Computed values

formula & system & method & remark & lowest stable charge state [e] \\
\hline
wurtzite CdSe & C at an interstitial site & DD-RSH-CAM & a lower state may be missing; a further charge may be stable; this method missed its lab check & 0.00 \\